{"formula": "interfacial Cu in the Mo(110)/SiO2(0001) coincidence interface (crystalline SiO2, α-quartz structure, O-terminated)", "case": "one solute atom per 1.19 nm², matched at 17:6 surface cells, rotated by 4.7°, SiO2 strained by -0.9% and -4.3%", "xc": "DFT (PBEsol)", "remark": "the same calculation in r2SCAN missed its lab check; an idealized interface, with no sites tried inside the SiO2; the partner has distorted; the conductor would break within itself first; the fracture surfaces are metastable; the bare oxygen-rich face may have a lower form", "ΔW_sep per solute atom (Rice-Wang), solute on the Mo fracture surface, negative for embrittlement [eV]": -0.99}
{"formula": "interstitial H at the Σ7 (321)[-111] symmetric tilt grain boundary in CsCl-type NiAl", "case": "one solute atom per 0.92 nm²", "xc": "DFT (PBEsol)", "remark": "not checked against measurements", "change in ideal work of separation per segregant atom, Rice-Wang thermodynamic model, segregant at its most favourable site on either fracture surface (negative if embrittling) [eV]": -0.61}
{"formula": "bcc Nb Σ5 (210)[001] symmetrical tilt grain boundary with C impurity", "case": "one solute atom per 0.98 nm²", "xc": "DFT (PBEsol)", "remark": "only its sign in r2SCAN was checked against measurements", "change in ideal work of separation per segregant atom, Rice-Wang thermodynamic model, segregant at its most favourable site on either fracture surface (negative if embrittling) [eV]": 0.58}
{"formula": "Co solute at the Σ7(321)[-111] STGB of fcc Cu", "case": "one solute atom per 0.96 nm²", "xc": "DFT (PBEsol)", "remark": "only its sign in r2SCAN was checked against measurements", "change in ideal work of separation per segregant atom, Rice-Wang thermodynamic model, segregant at its most favourable site on either fracture surface (negative if embrittling) [eV]": -0.04}
{"formula": "hydrogen at the coincidence-lattice interface between Ru(0001) and the N-terminated (0001) face of WC-type TaN", "case": "one solute atom per 1.01 nm², matched at 16:13 surface cells, rotated by 13.9°, TaN strained by 2.2% and 2.2%", "xc": "DFT (PBEsol)", "remark": "the same calculation in r2SCAN missed its lab check; an idealized interface, with no sites tried inside the TaN; the fracture surfaces are metastable", "ΔW_sep per solute atom (Rice-Wang), solute on the Ru fracture surface, negative for embrittlement [eV]": -0.92}
{"formula": "S substituting for Si at the coincidence interface of tetragonal MoSi2(110) with Ru(0001)", "case": "one solute atom per 1.24 nm², matched at 7:19 surface cells, rotated by 4.2°, Ru strained by 1.6% and 1.3%", "xc": "DFT (PBEsol)", "remark": "the same calculation in r2SCAN missed its lab check; an idealized interface, with no sites tried inside the Ru; the conductor would break within itself first", "Rice-Wang change in work of separation per solute atom, solute on the MoSi2 fracture surface (negative if embrittling) [eV]": -0.86}
{"formula": "W-doped Σ3(110) twist grain boundary in bcc molybdenum", "case": "one solute atom per 0.84 nm²", "xc": "DFT (PBEsol)", "remark": "only its sign in r2SCAN was checked against measurements", "change in ideal work of separation per segregant atom, Rice-Wang thermodynamic model, segregant at its most favourable site on either fracture surface (negative if embrittling) [eV]": 0.00}
{"formula": "Ru substituted for Al at the (211) twin boundary of θ-phase CuAl2", "case": "one solute atom per 0.74 nm²", "xc": "DFT (r2SCAN)", "remark": "not checked against measurements", "change in Griffith work of interfacial separation per solute atom (Rice-Wang, negative if embrittling), solute kept at the site where cleavage finds it [eV]": 1.50, "change in the Griffith work of interfacial separation due to the solute (solute left at the site where cleavage finds it) [J m-2]": 0.33, "ΔE_seg,surf vs substitutional site in bulk CuAl2, as-cleaved solute position, negative if bound [eV]": 0.38}
{"formula": "O at the (20-21)[1-210] symmetric tilt grain boundary in hcp Ru", "case": "one solute atom per 0.72 nm²", "xc": "RPBE", "remark": "only its sign in r2SCAN was checked against measurements", "change in Griffith work of interfacial separation per solute atom (Rice-Wang, negative if embrittling), solute kept at the site where cleavage finds it [eV]": -3.06}
{"formula": "interstitial F at the coincidence interface of Al-terminated θ-CuAl2(001) with two sheets of graphene", "case": "one solute atom per 1.08 nm², matched at 3:20 surface cells, rotated by 15°, graphene strained by 3.5% and -0.4%", "xc": "RPBE+D4", "remark": "the same calculation in r2SCAN missed its lab check; an idealized interface, with no sites tried inside the graphene", "Rice-Wang strengthening energy η per solute atom (η < 0 for embrittlement, solute on the graphene side after separation) [eV]": 3.26}
{"formula": "N segregated to the coincidence interface between W(001) and TiN(001)", "case": "one solute atom per 0.80 nm², matched at 8:9 surface cells, rotated by 45°, TiN strained by -0.2% and -0.2%", "xc": "DFT (PBEsol)", "remark": "the same calculation in r2SCAN missed its lab check; an idealized interface, with no sites tried inside the TiN", "Rice-Wang change in work of separation per solute atom, solute on the TiN fracture surface (negative if embrittling) [eV]": 3.07}
{"formula": "P incorporated on the Si sublattice where Si-terminated CoSi2(111) meets Ti(0001) in a coincidence lattice", "case": "one solute atom per 0.86 nm², matched at 7:12 surface cells, rotated by 10.9°, Ti strained by -2.2% and -2.2%", "xc": "DFT (PBEsol)", "remark": "the same calculation in r2SCAN missed its lab check; an idealized interface, with no sites tried inside the Ti; the partner has distorted; the fracture surfaces are metastable; the interface was relaxed in a higher electronic state; the conductor would break within itself first", "Rice-Wang change in work of separation per solute atom, solute on the CoSi2 fracture surface (negative if embrittling) [eV]": -0.09}
{"formula": "B atom occupying an interfacial Si site in the CoSi2(111)/3C-SiC(111) coincidence structure (both slabs Si-terminated)", "case": "one solute atom per 1.10 nm², matched at 9:13 surface cells, rotated by 13.9°, SiC strained by 1.5% and 1.5%", "xc": "RPBE", "remark": "the same calculation in r2SCAN missed its lab check; an idealized interface, with no sites tried inside the SiC; includes a transfer of charge that parted faces wouldn't have", "Rice-Wang change in work of separation per solute atom, solute on the SiC fracture surface (negative if embrittling) [eV]": 0.49}
{"formula": "tantalum at the coincidence-lattice interface of rhodium (111) with the aluminum-terminated (0001) face of α-phase Al2O3", "case": "one solute atom per 0.75 nm², matched at 3:1 surface cells, rotated by 30°, Al2O3 strained by -2.2% and -2.2%", "xc": "DFT (PBEsol)", "remark": "the same calculation in r2SCAN missed its lab check; an idealized interface, with no sites tried inside the Al2O3; the cell's two interfaces act on each other across the thin layer", "ΔW_sep per solute atom (Rice-Wang), solute on the Rh fracture surface, negative for embrittlement [eV]": -0.06}
{"formula": "interstitial F at the coincidence interface of tetragonal WSi2(110) with Si-terminated 3C-SiC(111)", "case": "one solute atom per 0.71 nm², matched at 4:9 surface cells, rotated by 0.2°, SiC strained by -1.7% and -2.5%", "xc": "DFT (PBEsol)", "remark": "the same calculation in r2SCAN missed its lab check; an idealized interface, with no sites tried inside the SiC; includes a transfer of charge that parted faces wouldn't have", "Rice-Wang change in work of separation per solute atom, solute on the SiC fracture surface (negative if embrittling) [eV]": -3.79}
{"formula": "substitutional Mg on the Sc site at the Σ5 (210)[001] symmetric tilt grain boundary in L1₂-ordered Al3Sc", "case": "one solute atom per 1.12 nm²", "xc": "RPBE", "remark": "not checked against measurements", "change in ideal work of separation per segregant atom, Rice-Wang thermodynamic model, segregant at its most favourable site on either fracture surface (negative if embrittling) [eV]": -0.47}